Within DD-PBE0+SOC, NaYO2 in P63/mmc is found to have a computed smallest direct gap of 6.851 eV.
Within LDA, Au2Br3Cs6I in No. 5 is found to have a computed smallest direct gap of 3.255 eV.
Sc2InGaN4 in P2/m (+1.6% biaxial strain in the (001) plane) was studied in vdW-DF3-opt2, where its computed smallest direct gap equals 1.822 eV.
BePb4SSe4 in No. 160 was studied in HSE06, where its computed smallest direct gap equals 1.851 eV and its hole mass (harmonic mean over directions) equals 0.604 m_e.
Within PBE0, BiIn3P2 in No. 119 is found to have a computed smallest direct gap of 0.256 eV.
Within HSE06, Ag2At6InLi3 in No. 157 is found to have a computed smallest direct gap of 3.001 eV and a hole mass (harmonic mean over directions) of 1.427 m_e.
MgCdTeS in Pm (+3.6% shear strain between [001] and [010]) was studied in B1WC, where its computed smallest direct gap equals 1.988 eV, its energy relative to the unstrained cell equals 1.373 meV/atom and its shear stress equals 0.434 GPa.
Within BEEF-vdW, AsClI2MgZn2 in No. 6 is found to have a computed smallest direct gap of 1.646 eV.